Simulation summary

| crystal | system | method | remark | result |
|---|---|---|---|---|
| Ru(0001)-p(2×2)-O (θ = 1/4, hcp sites) | C atom (in C9H9O3Ru; bonded to O and Ru) of the adsorbed product of the step Ru(dmbd)(CO)3 → C9H9O3Ru* + H* (Ru(dmbd)(CO)3 dissociates at a C-H bond of one of the diene's methyls; dmbd = 2,3-dimethylbutadiene), coverage 0.99 × 10¹⁴ cm⁻² | RPBE ΔSCF on r²SCAN+rVV10 geometries | not checked against measurements; the product may have lower forms | chemical shift ΔE_b of the C 1s photoelectron line, aligned to vacuum by adding the pre-adsorption work function and referred to C attached to O and Ru in gas-phase Ru(dmbd)(CO)3 -1.13 eV |
| Ir(111) surface with a 1/4 ML (2×2) oxygen overlayer in fcc hollow sites | C atom (in CF; bonded to F, and to O and Ir of the surface) of reacted CF2 (split into CF (on Ir and O) and F (on Ir)), coverage 0.98 × 10¹⁴ cm⁻² | RPBE ΔSCF on r²SCAN+rVV10 geometries | not checked against measurements; other products may be lower | C 1s binding energy shift relative to C bonded to 2 F in gas-phase CF2, with the work function of the adsorbate-free surface added -5.34 eV |
| OH-terminated α-cristobalite SiO2(101) bearing 4.9 single Si–OH groups per square nanometer | C atom (in C2H7O2Si; bonded to 3 H and Si; one of 2 alike) of the adsorbed product of the step O-SiMe2(NMe2)* + H2O2 → O-SiMe2(OOH)* + HNMe2 (earlier: SiMe2(NMe2)2 binds at O-H and loses NMe2 as HNMe2), coverage 0.61 × 10¹⁴ cm⁻² | HSE06 ΔSCF on r²SCAN+rVV10 geometries | not checked against measurements; the product may have lower forms | C 1s binding energy shift relative to C bonded to 3 H and one Si in gas-phase SiMe2(NMe2)2 0.42 eV |
| hydrogen-passivated Si(111) surface with one H per outermost Si atom | C atom (in C5H3F6O2; bonded to H, O and 2 C) of reacted hexafluoroacetylacetone (enol) (turned into C5H3F6O2 (with H from the slab, on Si)), coverage 0.87 × 10¹⁴ cm⁻² | HSE06 ΔSCF on r²SCAN+rVV10 geometries | not checked against measurements; other products may be lower | XPS chemical shift of C 1s referenced to C bound to O and 2 C in gaseous Hhfac, with bond lengths to heavy atoms of 1.23, 1.43 and 1.54 Å -2.67 eV |
| clean amorphous InGaZnO4 surface | C atom (in C2H5Zn; bonded to 2 H, C and Zn) of reacted ZnEt2 (split into C2H5Zn (on O) and C2H5 (on In)), coverage 0.86 × 10¹⁴ cm⁻² | PBEsol ΔSCF on r²SCAN+rVV10 geometries | not checked against measurements; one small patch, and a learned potential made the glass; other products may be lower | core-level C 1s binding-energy shift (relative to C bonded to 2 H, C and Zn in gaseous ZnEt2) -0.67 eV |
| hydroxylated monoclinic HfO2(001), with 7.6 bridging OH per nm² | C atom (in C5H7O2; bonded to O and 2 C; one of 2 alike) of reacted acetylacetone (enol) (split into C5H7O2 (on Hf) and H (on O)), coverage 0.95 per nm² | HSE06 ΔSCF on r²SCAN+rVV10 geometries | not checked against measurements; other products may be lower | C 1s binding energy shift vs. gas-phase acetylacetone (reference C bonded to O and 2 C, bond lengths to non-H atoms 1.31, 1.38 and 1.49 Å) -0.92 eV |
| bare C54-TiSi2(001) | C atom (bonded to 2 C and F) of intact adsorbed hexafluorobutadiene, coverage 0.64 per nm² | PBEsol ΔSCF on r²SCAN+rVV10 geometries | not checked against measurements; the thin slab distorts; the surface is metastable, as it has a lower form; at best metastable, as a reacted form is lower | core-level C 1s binding-energy shift (relative to C bonded to 2 C and F in gaseous C4F6, after adding the adsorbate-free surface's work function) -2.87 eV |
| clean (110)-oriented RuAl surface | C atom (bonded to 3 H and N; one of 6 alike) of intact adsorbed ZrCp(NMe2)3, coverage 1.00 × 10¹⁴ cm⁻² | RPBE ΔSCF on r²SCAN+rVV10 geometries | not checked against measurements | C 1s core-electron binding energy shift ΔCEBE relative to C with 3 H and N as bonded neighbours in ZrCp(NMe2)3 vapour, after adding the work function of the surface without the adsorbate -0.66 eV |